DFT results

[hybrid DFT (HSE06)] Sc3Au2Al2Zn2 (Cm): theoretical band gap = 0.00 eV